Calculated properties

At the r²SCAN+rVV10 level, a statistically disordered mixed crystal of Al0.756Ga0.244Sb (space group No. 216) shows a mean nearest neighbour distances (Ga–Sb) of 2.65 Å and a mean nearest neighbour distances (Al–Sb) of 2.66 Å. According to DFT-r2SCAN, a dilute Se impurity in 211 MAX phase AlTi2C (remark: it replaces Al) has a heat of solution at saturation of 0.77 eV and a change of volume of -3.3 Å³ per solute atom. According to r²SCAN+rVV10, a neutral missing aluminum atom (V_Al) in AlSr3As3 (space group No. 64) (Al-rich limit) has a formation energy of 3.34 eV. At the DFT-HSE06 level, a (110)-oriented ordered CuGa0.5Al0.5SeS surface (space group No. 5) (top layer Se, then Al, from the bulk band edges) shows an ionization energy of 5.86 eV. According to r²SCAN+rVV10, SnHfO3 (space group No. 148) has a layer electron affinity of 1.97 eV, a layer thickness between outermost nuclei of 4.40 Å, a layer strain when freed of 0.0 %, a layer spacing in the crystal of 6.79 Å and a shortest contact between layers of 3.92 Å. According to DFT-r2SCAN, a (10-1)-oriented monoclinic terbium oxyhydroxide surface (top layer H, then O) (remark: 4f levels left out) has a calculated gap at face of 4.61 eV. At the DFT-r2SCAN level, a (11-1)-oriented magnesium metavanadate surface (space group No. 15) (top layer O, then V, from the bulk band edges) shows an ionization energy of 8.89 eV. According to DFT-HSE06, interstitial Se in Mg4TeSe3 (space group R3m) (remark: further charges may be stable) has a transition level above valence band (0/-2) of 2.09 eV and a transition level below conduction band (0/-2) of 0.36 eV. At the DFT-r2SCAN level, a vacancy–indium defect pair (V_N–In_Ga) in gallium nitride shows a binding energy (positive if they attract) (In_Ga(0) + v_N(+3) → In_Ga–v_N(+3)) of 0.10 eV, a binding energy (positive if they attract) (In_Ga(0) + v_N(+2) → In_Ga–v_N(+2)) of 0.52 eV, a binding energy (positive if they attract) (In_Ga(0) + v_N(+1) → In_Ga–v_N(+1)) of 0.81 eV and a binding energy (positive if they attract) (In_Ga(0) + v_N(0) → In_Ga–v_N(0)) of 0.85 eV. According to DFT-r2SCAN, the (101) surface of Zr3Pd4Bi2Sb2 (space group I-42m) (ending in half a plane of Bi over Pd) has a tensile surface stress averaged over directions of 1.2 N/m. At the DFT-r2SCAN level, a random alloy of Co0.5Rh1.5Si (space group Pnma) shows a volume of 12.7 Å³/atom. According to DFT-r2SCAN, SnPdNd (space group No. 62) has a states at Fermi level with spin-orbit coupling of 0.62 per eV per atom.